- LaRhSi (P2<sub>1</sub>3, no. 198): r2SCAN+rVV10 mass density 6.93 g cm⁻³, formation energy with respect to competing phases -25 meV atom⁻¹, cohesive energy (E<sub>coh</sub>) 6.00 eV per atom, density of states at the Fermi energy 0.30 per eV per atom
- Ba2NiP (Cmcm), (110) surface, no spin: r2SCAN meta-GGA surface energy γ 0.21 J/m2